Simulation summary

C2 N5 Ti5 V2 [R3m], +3% equibiaxial strain in (0001) / r²SCAN / density of states N(E) averaged over approximately E$_{F}$ ± 0.4 eV 0.460 states/eV per atom / energy difference ΔE with respect to the unstrained lattice 29.69 meV atom⁻¹ / average in-plane stress (tensile positive) 16.40 GPa
Hf1 N3 Nb1 Ta1 [P2$_{1}$/m], ε_[100] = -1.6%, uniaxial / GGA-PBEsol / atomic volume 10.7 Å³/atom
Ge2 Si1 [Fm$\bar{3}$m], using the Pt$_{2}$Si cell parameters / SevenNet-l3i5 (machine-learned potential) / frequency of the lowest Γ-point optical mode (negative values denote imaginary frequencies) 112.6 1/cm
Mg2PdZn [P4/mmm], +1% uniaxial strain along [001], other dimensions held / GGA-PBEsol / density of states N(E) averaged over approximately E$_{F}$ ± 0.2 eV 0.306 states/eV per atom
Nb2 Ru9 Ta1 [P$\bar{3}$m1] / PET-OMat-S (machine-learned potential) / atomic volume 14.8 Å³/atom
Al1 Ga1 N2 [P3m1], +1.5% equibiaxial strain in (10$\bar{1}$0) / HSE06@PBE / theoretical bandgap 3.64 eV
Bi1 Sb3 Se1 Te5 [Cm], -3% equibiaxial strain in (001) / HSE03 / theoretical lowest direct bandgap 0.468 eV
Cr6 Si2 Y3 [I$\bar{4}$2m] / GGA-PBE / ΔE$_{f}$ -0.02 eV atom⁻¹
O8 Pb1 Si1 Zr2 [I$\bar{4}$m2] / GGA-PBEsol / cell parameter a 6.770 Å / unit cell dimension c 6.495 Å / theoretical density 6.088 g/cm³ / mean nearest-neighbour (NN) spacing 1.880 Å / min. Si–1NN distance 1.657 Å / maximum first-shell Si–neighbour separation r$_{max}$ 1.657 Å
Al2 O6 Pb1 Ti1 [I$\bar{4}$2m], at 10 GPa / GGA-PBE / cell parameter a 5.169 Å / unit cell dimension c 7.368 Å / theoretical density 6.832 g/cm³ / mean nearest-neighbour (NN) spacing 1.960 Å
ScCu2GaO4 [P-3m1], -0.8% uniaxial strain along [0001] / LDA / theoretical lowest direct bandgap 1.569 eV
Ca2 Mn1 Ni1 O6 [P4/mmm] / GGA-PBEsol / cell parameter a 3.731 Å / unit cell dimension c 7.307 Å / theoretical density 4.732 g/cm³ / mean nearest-neighbour (NN) spacing 1.984 Å
Mo1 O1 S3 W1 [Amm2] / GGA-PBEsol / density of states N(E) averaged over approximately E$_{F}$ ± 0.4 eV 0.505 states/eV per atom
Hf1 O6 Sn1 Sr2 [I4/m], -1.5% equibiaxial strain in (001) / GGA-PBEsol / theoretical bandgap 4.35 eV
C6 Ge1 Si7 [Cm], at 4 GPa / r²SCAN / maximum first-shell Si–neighbour separation r$_{max}$ 2.289 Å / dilatation ΔV/V -3.579 %
Mn1 Rb1 Te2 [I$\bar{4}$m2], +1% equibiaxial strain in (100) / GGA-PBEsol / theoretical bandgap 0.00 eV